DFT results

Q: What does PBEsol give for Sn substituting for In in In2AlN2As (space group Imm2, #44) (1 out of 10)?
A: The substitution energy is 0.7 eV.

Q: What does PBEsol give for S substituting for Te in NiTe (space group R3m) (1 in 15)?
A: The substitution energy is -0.1 eV.

Task: estimate the r2SCAN result for Hg substituting for Au in Au2Ag7Sn3 (space group Amm2, #38) (1 out of 6) (remark: doubtful: it includes the strain energy of another functional's geometry).
Answer: substitution energy 0.2 eV

Task: estimate the vdW-DF2 result for Ca substituting for K (site 2 of 2) in K2Cu2GeS4 (space group P2/c) (1 in 8) (remark: doubtful: it includes the strain energy of another functional's geometry).
Answer: substitution energy -0.4 eV

Q: What does LDA give for Pt substituting for Ir in Ta3Ir (space group Pm-3n, #223) (1 out of 8) (remark: doubtful: it includes the strain energy of another functional's geometry)?
A: The substitution energy is 0.1 eV.

Task: estimate the r2SCAN result for Ge substituting for P in wurtzite indium phosphide (space group P6_3mc, #186) (1 out of 18).
Answer: substitution energy 1.7 eV

Q: What does SOGGA give for Se substituting for Sb (next to 4 Ga) in InGa4As2Sb3 (space group Cm) (1 in 9) (remark: doubtful: it includes the strain energy of another functional's geometry)?
A: The substitution energy is -0.2 eV.

Q: What does HSE06 give for Ca substituting for Ba (11-fold site) in Ba2SrIn (space group P1, #1) (1 out of 16)?
A: The substitution energy is 0.0 eV.